DFT results

Crystal	Symmetry	Functional	Plasma frequency [eV]	Root mean square (RMS) electron velocity on the Fermi surface [×10⁵ m/s]	Electrical resistivity times electron MFP [×10⁻¹⁶ Ω m²]	Lowest plasma frequency ω_p [eV]	Maximum plasma frequency [eV]	Figure of merit ρλ along the optimal transport axis [×10⁻¹⁶ Ω m²]
Sc2IrPdIn4	No. 38	r²SCAN	3.71	4.59	17.4	3.08	4.33	13.4
LaYAl2	No. 38	r²SCAN	2.24	2.79	29.0	2.00	2.58	24.1